Computed values

| compound | space group | system | functional | min. optical phonon freq. at Γ (imag. as negative) [cm-1] |
|---|---|---|---|---|
| wurtzite gallium monoarsenide | - | +1.5% biaxial strain parallel to (0001), zero out-of-plane strain | Tersoff (force field) | 97.64 |
| zinc-blende gallium monophosphide | F4̄3m, cubic | under +3% shear between [110] and [001] | DFT-PBEsol | 351.4 |
| Ga3As2N5 | I-4m2 | - | PET-OMat-S (machine-learned potential) | -249.5 |
| SnAl | P6̄m2, hexagonal | [0001] axis strained by -4.5%, remaining dimensions unchanged | PET-OMAD-S (machine-learned potential) | 119.2 |
| Al₅Ni | Amm2, orthorhombic | - | MACE-MPA-0 (machine-learned potential) | 57.61 |
| high-temperature tetragonal niobyl phosphate | - | ε_biax = -3% in the (001) plane | RPBE | -101.1 |
| In₂Pb₂Se₅ | P3̄m1, trigonal | - | rev-vdW-DF2 | 27.29 |
| PbHgS₂ | P4/mmm, tetragonal | - | vdW-DF2 | 20.40 |